Simulation summary

GaInMg2Ba (No. 107), neutral interstitial C atom, periodic cell with 25 atoms; r²SCAN; density of states within about 0.4 eV of the Fermi energy: 0.460 states/eV per atom
Al2Ni3Ca (No. 191), neutral missing Ca atom, periodic cell with 36 atoms; LDA; density of states within about 0.4 eV of the Fermi energy: 0.493 states/eV per atom
Zn3Hg2S5 (No. 44), (0 1 0) facet, slab thickness = 9.9 Å; LDA; conduction band minimum below the vacuum level: 4.5 eV
GaScMg (No. 157), Sn on the Ga site (next to 6 Mg and 3 Sc), substituted fraction x = 1/9; PBEsol; density of states within about 0.4 eV of the Fermi energy: 0.566 states/eV per atom
Zn3Pt4Mg (No. 139), Cd on the Zn site (next to 4 Mg and 8 Pt), substituted fraction x = 1/15; HSE06; density of states within about 0.4 eV of the Fermi energy: 0.189 states/eV per atom
Ni3RuLa2Si4 (No. 115), neutral missing La atom, periodic cell with 30 atoms; HSE06; density of states within about 0.4 eV of the Fermi energy: 0.323 states/eV per atom
Al12Ru (No. 204), neutral antisite Ru on the Al sublattice, periodic cell with 26 atoms; r²SCAN; density of states within about 0.4 eV of the Fermi energy: 0.321 states/eV per atom
Ca3SiO (No. 74), Hf on the Ca site (10-fold site), substituted fraction x = 1/18; r²SCAN (remark: doubtful: the moment doesn't fit the electron count, so bands are partly filled on this k-mesh); net μ_spin per cell: 0.519 Bohr magnetons; largest atomic spin magnetic moment: 0.149 Bohr magnetons
Ni5Pt3Fe4 (No. 38); r2SCAN+rVV10; density of states within about 0.4 eV of the Fermi energy: 0.704 states/eV per atom; spin polarization around the Fermi energy: -62.65 %; largest atomic spin magnetic moment: 3.292 Bohr magnetons
AlGa3Ir4Ca2 (No. 115); PBEsol; density of states within about 0.4 eV of the Fermi energy: 0.408 states/eV per atom
WMoTi2Ge4Si4 (No. 21); r²SCAN; formation energy per atom: -0.3 eV per atom
Mo2TlO2Cl7 (No. 59), neutral missing Cl atom (site 2 of 3), periodic cell with 24 atoms; rev-vdW-DF2; net μ_spin per cell: 3.001 Bohr magnetons; largest atomic spin magnetic moment: 0.683 Bohr magnetons
Ta4AlC3 (P63/mmc), Cl substituting for C (site 1 of 2), 16.7% Cl; optPBE-vdW; density of states within about 0.4 eV of the Fermi energy: 0.368 states/eV per atom
AlMn8Ti3 (No. 156), Zr on the Ti site (next to 3 Al, 12 Mn and 1 Ti), substituted fraction x = 1/9; r²SCAN; unit-cell parameter a: 4.697 Å; lattice parameter c: 7.756 Å; average bond length at the dopant site (16 nearest neighbors): 2.833 Å; change in cell volume per atom: 1.239 %
Al2AuSc3, film, in (110) orientation,, with a thickness of about 10 Å; HISS+SOC (remark: doubtful: this k-mesh is coarse for a metal); work function: 3.7 eV
Al2ZnLaSi (No. 107), neutral missing La atom, 25-atom cell, chemical potentials of the pure elements; AM05 (remark: doubtful: it includes the strain energy of another functional's geometry); formation enthalpy: 3.6 eV
LiK5SbAs (No. 160); optB86b-vdW; cell volume per atom: 34 Å^3/atom
alpha-MgCl2 (R-3m), sheet, 2 layers; evGW0@PBEsol (remark: doubtful); calculated minimum direct band gap: 9.264 eV [observed: bulk MgCl2 (R-3m): band gap = 9.2 eV]
Ga2ZnMn (No. 123), Re on the Mn site, substituted fraction x = 1/8; rev-vdW-DF2; density of states within about 0.4 eV of the Fermi energy: 0.408 states/eV per atom; spin polarization around the Fermi energy: -4.05 %; net μ_spin per cell: 2.113 Bohr magnetons; largest atomic spin magnetic moment: 2.902 Bohr magnetons
Sr3Pd7In2 (R-3m), Na substituting for Sr (20-fold site), 1 in 12; rMS-RPBEl (remark: doubtful: it includes the strain energy of another functional's geometry); energy of substitution: 0.8 eV
SnTaZr2Se8, two-dimensional crystal; MS-B86bl; work function: 5.3 eV
D022 Al3Ta, Zr on the Ta site, substituted fraction x = 1/9; PBEsol; density of states within about 0.4 eV of the Fermi energy: 0.205 states/eV per atom
Y5AgZn2 (Fmmm); r²SCAN; unit-cell parameter a: 10.43 Å; b lattice parameter: 10.43 Å; lattice parameter c: 15.31 Å
CdCaBaPAs (No. 36); HSE06; unit-cell parameter a: 4.399 Å; b lattice parameter: 17.46 Å; lattice parameter c: 7.211 Å; D_calc: 4.746 g/cc; average nearest-neighbor distance: 2.831 Å; shortest interatomic distance d_min: 2.627 Å
Cu2Au3 (No. 12), (0 0 1) facet, slab thickness = 8.9 Å; EAM (force field); specific surface energy: 1.7 J/m² [observed: Cu0.4Au0.6 (alloy): mean surface energy = 0.91 J/m² (1123 K)]
TiPd2In (Fm-3m); r2SCAN+rVV10+SOC; density of states within about 0.2 eV of the Fermi energy: 0.795 states/eV per atom; avg. Fermi velocity vF: 3.173 10⁵ m/s
Au2RbPSe4 (No. 23), (0 1 0) facet, slab thickness = 12.0 Å; r²SCAN; calculated band gap Eg: 1.9 eV
cubic perovskite MoBaO3 (No. 221); SCAN; density of states within about 0.4 eV of the Fermi energy: 0.403 states/eV per atom
BaSb2O4 (No. 12); PBEsol+D3; effective mass of electrons: 2.51 m_e
Al2Ga4PAs5 (No. 6), neutral interstitial Cu atom, 24-atom cell, chemical potentials of the pure elements; PBEsol+D3(BJ) (remark: doubtful: it includes the strain energy of another functional's geometry); formation enthalpy: 2.1 eV
Al2MnFe (No. 123), neutral antisite Fe on the Mn sublattice, 32-atom cell, chemical potentials of the pure elements; PBEsol (remark: doubtful: the cells may be in different spin or electronic states, so their differences needn't come from the stated change); formation enthalpy: -0.1 eV
NaBa2RuO6, (110) film, about 12 Å thick, with C for the outermost O; HSE06; magnetic moment per atom: 0.2 μB/atom